Calculated properties

| Crystal | Space group | System | Method | Remark | Result |
|---|---|---|---|---|---|
| 2H-WTe2 | - | Se_W, 5.56% Se | OFR2 | - | calculated energy separation between the highest filled and lowest empty states 0.000 eV |
| Ga6PAs2Sb3 | P1, No. 1 | - | PBEsol+D3(BJ) | - | calculated energy separation between the highest filled and lowest empty states 0.000 eV |
| Bi3Ba5O | Fmmm, No. 69 | V_Bi⁰ (site 3 of 3), 36-atom cell | HSE06 | doubtful: a missing or small moment may come from starting with too little spin, or none | calculated energy separation between the highest filled and lowest empty states 0.000 eV |
| VSr3N3 | Cmcm, No. 63 | v_N⁰ (site 1 of 2), 28-atom cell | BLYP | - | calculated energy separation between the highest filled and lowest empty states 0.150 eV |
| GaAl4P3As2 | Cm, No. 8 | V_As⁰ (next to 3 Al and 1 Ga), 30-atom cell | r2SCAN50 | - | calculated energy separation between the highest filled and lowest empty states 2.404 eV; M_tot per cell 1 μ_B; maximum atom-resolved spin moment 0.229 μ_B |
| Cd2Hg3STe4 | Cm | neutral Cd-on-Hg antisite (site 2 of 3), 30-atom cell | LDA | - | calculated energy separation between the highest filled and lowest empty states 0.000 eV |
| Na4Ag2PSb | Amm2 | Si substituting for Sb, 1 in 4 | HSE06 | - | calculated energy separation between the highest filled and lowest empty states 0.157 eV; M_tot per cell 1 μ_B; maximum atom-resolved spin moment 0.170 μ_B |
| cubic Cu3N | - | Cr_Cu, 1 in 24 | PBEsol | doubtful: the moment doesn't fit the electron count, so bands are partly filled on this k-mesh | calculated energy separation between the highest filled and lowest empty states 0.000 eV |
| SnGeSi2O8 | P-4, No. 81 | V_Si⁰, 48-atom cell | HSE06 | - | calculated energy separation between the highest filled and lowest empty states 2.290 eV; M_tot per cell 4 μ_B; maximum atom-resolved spin moment 0.960 μ_B |
| Ge7Si7C2 | P1 | - | r2SCAN | - | calculated energy separation between the highest filled and lowest empty states 0.000 eV |
| HfSrO3 | Cmcm, No. 63 | Rh_Sr (4-fold site), 1 in 8 | PBEsol | - | calculated energy separation between the highest filled and lowest empty states 0.500 eV |
| MgBaAsH | P3m1, No. 156 | Ge_As, 1 in 9 | HSE06 | - | calculated energy separation between the highest filled and lowest empty states 1.025 eV; M_tot per cell 1 μ_B; maximum atom-resolved spin moment 0.341 μ_B |